DFT results

1. Y2O3 in non-crystalline form, reaction Y-O + HBr → Y-Br + H-O of one molecule with one Y-O bond, at a typical 2.2 Å Y–O bond (attacked Y with CN = 6 to O, leaving O bound to 4 Y, angles 104°, 106° and 134° to the bond), final state: r2SCAN+rVV10 (remark: a learned potential made the glass; other bonds change too; the molecule falls apart with no barrier; the attacked bond doesn't fully break) separation between the Y under attack and the departing O 2.29 angstrom, Y(attacked)–Br(molecule) distance 3.25 angstrom, internuclear distance r from the transferred H to the Br of the attacking molecule 2.30 angstrom, leaving O–transferred H separation 0.98 angstrom